DFT results

An In atom (bonded to 5 O and 1 H; to 6 O without the defect; 1.84 Å from the defect) at an O vacancy holding one H (charge -1; as H on metal; the missing O was bonded to 2 In and 1 Ga; nearest metals Ga at 1.6 Å, In at 1.9 Å, In at 2.4 Å, In at 3.1 Å and Ga at 3.1 Å) in a-In-Ga-O (cation ratio In:Ga = 2:1) was studied in HSE06 on r²SCAN geometries (remark: such values missed their lab check, which had only other elements; a learned potential made the glass; metals trap two of the electrons, and in HSE06 such forms are almost never as stable as charge +1), where its ¹¹⁵In NMR quadrupolar coupling parameter C_Q equals 244 MHz.
An In atom (bonded to 5 O; 3.64 Å from the defect) at an O vacancy holding one H (charge +1; as H on metal; the missing O was bonded to 3 In and 1 Zn; nearest metals In at 2.0 Å, In at 2.3 Å, Zn at 2.6 Å, In at 2.7 Å and In at 3.6 Å) in amorphous In-Zn oxide (In:Zn = 1:3) was studied in HSE06 on r²SCAN geometries (remark: such values missed their lab check, which had only other elements; a learned potential made the glass), where its ¹¹⁵In NMR quadrupolar coupling parameter C_Q equals 327 MHz.